Simulation summary

We ran DD-PBE0 on HSE06 geometries on aluminum incorporated on the gallium sublattice next to iron incorporated on the gallium sublattice (AlGa–FeGa) in alpha-GaN (charge 0, spin 5/2, about C1 symmetry, nucleus: Ga with 4 N at 1.94 to 1.95 Å, 3.2 Å from the atom with the most spin, mean of 2 alike) (remark: the sign means little, as η is near 1) and found that its quadrupole coupling eQVzz/h of ⁶⁹Ga is 1.67 MHz.